First-principles data

With PBEsol, we obtain for an atomically thin sheet of TiNI (titanium nitride iodide) (uniaxial strain of +4% parallel to the shortest primitive vector) an in-plane lateral strain of -1.228 %.
Calculations on an atomically thin sheet of WS₂ (tungsten disulfide) (uniaxial strain of +0.75% in the sheet plane, transverse to the shortest primitive vector) with PBE yield an in-plane lateral strain of -0.122 %.
Calculations on an atomically thin sheet of PtS₂Se₂Zr (uniaxial strain of +4.5% parallel to the shortest primitive vector) with r2SCAN yield an in-plane lateral strain of -1.115 %.
Calculations on an atomically thin sheet of MoReSe₄ (uniaxial strain of +0.8% in the sheet plane, transverse to the shortest primitive vector) with PBE yield an in-plane lateral strain of -0.157 %.
Calculations on a sheet of CoC2N2S2 (+6% uniaxial strain in its plane, at right angles to a shortest lattice vector) with PBE yield an in-plane lateral strain of -1.139 %.
With PBE, we obtain for an atomically thin sheet of Hg₆O₇Si₂ (uniaxial strain of +1.2% parallel to the shortest primitive vector) an in-plane lateral strain of -0.452 %.
With r2SCAN, we obtain for a sheet of SnPt2S2Te3Se (-1.2% uniaxial strain along a shortest lattice vector) an in-plane lateral strain of 0.289 %.
Calculations on an atomically thin sheet of Ga₄S₃Se (uniaxial strain of +0.8% in the sheet plane, transverse to the shortest primitive vector) with r2SCAN yield an in-plane lateral strain of -0.180 %.
Calculations on an atomically thin sheet of HfSe₄Zr (uniaxial strain of +2% parallel to the shortest primitive vector) with LDA yield an in-plane lateral strain of -0.401 %.
Calculations on a sheet of ZrPtS4 (-1% uniaxial strain in its plane, at right angles to a shortest lattice vector) with PBEsol yield an in-plane lateral strain of 0.128 %.
Calculations on an atomically thin sheet of PdPtS₂Se₂ (uniaxial strain of +0.5% parallel to the shortest primitive vector) with PBE yield an in-plane lateral strain of -0.020 %.
Calculations on a sheet of HfVS4 (+1.6% uniaxial strain in its plane, at right angles to a shortest lattice vector) with PBEsol yield an in-plane lateral strain of -0.235 %.
With PBE, we obtain for an atomically thin sheet of HfS₂Se₂Ti (uniaxial strain of +0.8% parallel to the shortest primitive vector) an in-plane lateral strain of -0.165 %.
With r2SCAN, we obtain for an atomically thin sheet of GeS₂Se₂Sn (uniaxial strain of -2% parallel to the shortest primitive vector) an in-plane lateral strain of 0.512 %.
With PBE, we obtain for a sheet of WMoO6 (+0.5% uniaxial strain along a shortest lattice vector) an in-plane lateral strain of -0.118 %.
Calculations on an atomically thin sheet of NbS₅SeW₂ (uniaxial strain of -1.5% parallel to the shortest primitive vector) with PBE yield an in-plane lateral strain of 0.347 %.